DFT results

r²SCAN gives YAm6O12 in R-3 a resistivity–mean free path product along the worst axis of 70.0 ×10⁻¹⁶ Ω m² and a current spin polarization of 100 %.